fluorine-terminated m-ZrO2(-111) with a F surface density of 18.0 nm⁻², reaction Zr* + 4 F* + 4 CH4(g) → Zr vacancy + Zr(CH3)4(g) + 4 HF(g) at a top Zr atom (originally bonded to 6 F; already out on the surface, 6.4 Å from its lattice site), 1.33 nm² cell of a rebuilt version of the surface
functional: RPBE//r²SCAN+rVV10
remark: r2SCAN+rVV10 missed its lab check on which materials etch; the surface has many rebuilt forms, and lower ones may exist; the surface is metastable, as it has a lower form
net reaction energy per atom removed: 10.67 eV

beta-ZrF4 (100), reaction Zr* + 4 F* + 2 CF3COOH(g) → Zr vacancy + ZrF2(CF3COO)2(g) + 2 HF(g) at a top Zr atom (originally bonded to 6 F), 1.54 nm^2 surface supercell
functional: HSE06-D3(BJ)//r²SCAN+rVV10
remark: r2SCAN+rVV10 missed its lab check on which materials etch
net reaction energy per atom removed: 3.59 eV

α-AlF3(01-12), six-coordinated site, reaction Al* + 3 F* + pyridine(g) → Al vacancy + AlF3(py)(g) (py = pyridine) at a top Al atom (originally bonded to 6 F), 1.92 nm^2 surface supercell
functional: rev-vdW-DF2//r²SCAN+rVV10
remark: not checked against measurements
net reaction energy per atom removed: 2.98 eV